Computed values

Formula; Case; Method; Remark; log10 of the rate constant in s⁻¹ at 100 °C; log10 of the rate constant in s⁻¹ at 200 °C; log10 of the rate constant in s⁻¹ at 300 °C; log10 of the rate constant in s⁻¹ at 400 °C
amorphous SiO2 with an areal OH density of 4.1 groups/nm²; "reaction O-H* + O-SiHMe2* → (O)2SiMe2* + H2 (later ligand exchange; following O-H* + SiH2Me2 → O-SiHMe2* + H2; the grafted Si is bonded to one O of the surface), in-plane supercell area 1.45 nm²"; transition-state theory on rev-vdW-DF2//r2SCAN+rVV10; "r2SCAN+rVV10 missed its lab check on barriers; one patch of a glass that a learned potential made"; -7.6; -3.6; -1.1; 0.7